DFT results

Within transition-state theory on rev-vdW-DF2//r2SCAN+rVV10, the reaction HfCp(NMe2)3 → C11H22HfN3* + H* (by C-H scission; HfCp(NMe2)3 = (cyclopentadienyl)tris(dimethylamido)hafnium) at a full inhibitor layer of hexanethiol (bound by HexSH → C6H13S* + ½ H2; 6.1 per nm²), less one molecule per cell, on clean (111) surface of copper (in-plane cell area 1.48 nm², pressure of the gas 10 Pa) (remark: not checked against measurements; a lower path may exist; a surface atom is drawn up, over an unknown barrier; from a constrained structure, not a true saddle; the final products' energy is unknown; with estimated vibrations) is found to have a log10(net TOF / s⁻¹) at 150 °C, without competing reactions of -41.9, a log10(net TOF / s⁻¹) at 250 °C, without competing reactions of -34.4 and a log10(net TOF / s⁻¹) at 350 °C, without competing reactions of -29.3.
SiHBr3 adsorbed on Mo/Si-terminated tetragonal MoSi2(110) was studied in detailed balance with unit sticking on r2SCAN+rVV10//rev-vdW-DF2 (remark: the same calculation in rev-vdW-DF2 missed its lab check on binding energies), where its log10 of the desorption rate constant in s⁻¹ at 200 °C equals -7.0, its log10 of the desorption rate constant in s⁻¹ at 300 °C equals -2.9 and its log10 of the desorption rate constant in s⁻¹ at 400 °C equals 0.0.
The reaction Ru(dmbd)(CO)3 → Ru(dmbd)(CO)2* + CO* (Ru(dmbd)(CO)3 = tricarbonyl(2,3-dimethylbutadiene)ruthenium) at a full inhibitor layer of butanethiol (bound by BuSH → C4H9S* + ½ H2; 5.6 per nm²) on bare TiN(100) (1.78 nm² cell, gas at 10 Pa) was studied in transition-state theory on rev-vdW-DF2//r2SCAN+rVV10 (remark: not checked against measurements; from a constrained structure, not a true saddle; its electronic state is in doubt; the final products' energy is unknown; the inhibitors move aside, over an unknown barrier; the reference layer relaxed to a lower form; with estimated vibrations), where its log10(net TOF / s⁻¹) at 150 °C, without competing reactions equals -75.2, its log10(net TOF / s⁻¹) at 250 °C, without competing reactions equals -61.4 and its log10(net TOF / s⁻¹) at 350 °C, without competing reactions equals -52.0.
an additional H atom in a-Ta2N (one cell, deepest site, neighbors: Ta (1.90 Å), Ta (2.04 Å), Ta (2.05 Å), ZPE excluded) was studied in RPBE on rescaled r2SCAN geometries (remark: not checked against measurements; a learned potential made the glass), where its incorporation energy per atom at the most stable site (H2 gas reference) equals -0.44 eV.
Al2Y [Fd-3m] was studied in PBEsol + defect scattering theory (remark: not checked against measurements; this defect holds the excess only below a site fraction of about 5e-13 at 400 °C), where its vacancy resistivity per at.% of Y in excess of stoichiometry, dilute limit, for vacant Al sites equals 80.1 μΩ·cm.
Within rev-vdW-DF2, the reaction Ru(EtCp)2* + O* → Ru(cyclo[C(CH2CH3)CCHCHCH])(EtCp)* + OH* on Ru(10-15) (remark: this method puts whole depositions too far uphill) is found to have a reaction energy at infinite separation of the adsorbed species of -1.92 eV.
A Zn atom (bonded to 4 O; 3.22 Å from the defect) at an O vacancy (charge +2; the missing O was bonded to 2 In and 1 Zn; nearest metals Zn at 2.2 Å, In at 2.3 Å, In at 2.7 Å, Zn at 3.2 Å and In at 3.3 Å) in amorphous In-Ga-Zn oxide (In:Ga:Zn = 5:1:3) was studied in r2SCAN meta-GGA (remark: such values missed their lab check; a learned potential made the glass), where its QCC C_Q for Zn-67 equals -17.5 MHz and its asymmetry parameter η of the electric field gradient tensor equals 0.65.
AuTe2I [Pmma] (r2SCAN structure, axes b < c < a) was studied in HSE06 + Boltzmann transport with a constant mean free path (remark: not checked against measurements; without dispersion, so weakly bound layers or chains may lie too far apart; its Fermi surface is small, so slight doping could change this greatly), where its orbital MR (B ⊥ I, Bλ = 100 T nm, three-axis average) equals 4.3 %, its orbital MR (B ⊥ I, Bλ = 1000 T nm, three-axis average) equals 250 %, its ordinary (orbital) longitudinal magnetoresistance averaged over three axes at a field–mean-free-path product of 100 T nm equals 0.21 % and its ordinary (orbital) longitudinal magnetoresistance averaged over three axes at a field–mean-free-path product of 1000 T nm equals 1.2 %.
S on O's site in InGaZnO4 [P2/m] (Ga and Zn ordered in rows, charge +1, spin 1/2, on the O site with 2 Ga and 2 Zn at a mean 2.03 Å, about Cs symmetry, nucleus: In with 6 O at 2.12 to 2.26 Å, 3.38 Å from the atom with the most spin) was studied in r2SCAN on HSE06 geometries (remark: this charge is never the stable one), where its e²Qq/h of ¹¹⁵In equals 160 MHz and its atomic spin population (Voronoi partitioning) equals -0.002 electrons.
solid W(C11H14)(CO)3 (C11H14 has SMILES CC1Cc2ccccc2C1C) (molecular crystal, space group P212121, 4 formula units per primitive cell, hypothetical packing copied from the Cr analogue) was studied in r2SCAN+rVV10//rev-vdW-DF2 (remark: the same calculation in rev-vdW-DF2 missed its lab check on differences between like compounds), where its energy of sublimation in the static-lattice approximation equals 130.3 kJ/mol and its enthalpy of sublimation at 298 K, estimated as the static sublimation energy minus 2RT equals 125.3 kJ/mol.
the Σ3 (10-10) twin boundary in corundum Al2O3 was studied in r2SCAN meta-GGA (remark: from thin grains and few k-points, so it can be tenths of an eV off), where its highest occupied level relative to the bulk VBM equals 0.55 eV and its lowest empty level relative to the bulk CBM equals -0.01 eV.
Within DD-r2SCAN, Bi on Si's site in alpha-quartz SiO2 [P3221] (net spin 0 μB at charge +1 and 1 μB at charge 0) (remark: one vibration describes it poorly; such values missed their lab check) is found to have a dimensionless Huang–Rhys coupling constant S for the defect relaxing in charge state +1 from its charge 0 geometry of 78, an effective harmonic phonon energy of the q = +1 potential energy curve in the +1/0 configuration coordinate diagram of 18 meV, a dimensionless Huang–Rhys coupling constant S for the defect relaxing in charge state 0 from its charge +1 geometry of 54, an effective harmonic phonon energy of the q = 0 potential energy curve in the +1/0 configuration coordinate diagram of 22 meV, a luminescence band width at 0 K for capture of an electron by the defect with charge +1 of 0.51 eV and a PL FWHM (0 K, hole capture, initial charge 0) of 0.60 eV.